orthorhombic YCrO3, (001) surface, slab thickness = 10.4 Å / CHGNet 0.3.0 (machine-learned potential) (remark: not the ground state) / surface formation energy: 1.1 J m-2
triclinic Ca2MnN3 (#2), (001) surface, slab thickness = 5.8 Å / PBEsol+SOC / surface formation energy: 1.1 J m-2
tetragonal Ti3Ni2 (#123), (110) surface, slab thickness = 8.4 Å / DFT-HSE06 (remark: doubtful: it includes the strain energy of another functional's geometry) / surface formation energy: 1.6 J m-2
tetragonal NiAuSn4 (#123), (101) surface, slab thickness = 14.9 Å / DFT-r2SCAN / surface formation energy: 0.5 J m-2
pyrite-type RuS2 (Pa-3), (110) surface, 7.9 Å film / DFT (LDA) (remark: doubtful: it includes the strain energy of another functional's geometry) / surface formation energy: 2.4 J m-2
tetragonal Mg2Si (#129), (100) surface, slab thickness = 6.2 Å / sX-LDA (remark: doubtful: it includes the strain energy of another functional's geometry) / surface formation energy: 0.9 J m-2
HfTi2C2 (R-3m), (11-20) surface, 7.9 Å film / r2SCAN+SOC (remark: doubtful: it includes the strain energy of another functional's geometry) / surface formation energy: 2.9 J m-2
monoclinic Zr4BTe4 (#12), (010) surface, slab thickness = 5.6 Å / DFT-PBEsol / surface formation energy: 1.1 J m-2
tetragonal Ni2AuZn (#119), (100) surface, slab thickness = 5.6 Å / DFT-r2SCAN (remark: doubtful: it includes the strain energy of another functional's geometry) / surface formation energy: 1.8 J m-2
orthorhombic AgInSe2, (010) surface, slab thickness = 8.5 Å / DFT-r2SCAN / surface formation energy: 0.3 J m-2
tetragonal Zr2Pt2GaSb (#122), (110) surface, slab thickness = 8.8 Å / DFT-r2SCAN / surface formation energy: 1.8 J m-2
Au4Al3 (I4/mmm), (110) surface, 4.9 Å film / DFT-PBEsol / surface formation energy: 0.8 J m-2
tetragonal ordered Hf0.5Zr0.5Ga (#109), (110) surface, slab thickness = 5.4 Å / DFT-r2SCAN / surface formation energy: 1.7 J m-2
MoNi2Si3 (R3m), (11-20) surface, 5.6 Å film / DFT-HSE06 (remark: doubtful: it includes the strain energy of another functional's geometry) / surface formation energy: 2.0 J m-2
tetragonal AgHg2AlS4 (#121), (100) surface, slab thickness = 5.8 Å / r2SCAN+SOC (remark: doubtful: it includes the strain energy of another functional's geometry) / surface formation energy: 0.4 J m-2
cubic PtCuAl (#216), (110) surface, slab thickness = 8.2 Å / vdW-DF3-opt1 (remark: doubtful: it includes the strain energy of another functional's geometry) / surface formation energy: 1.4 J m-2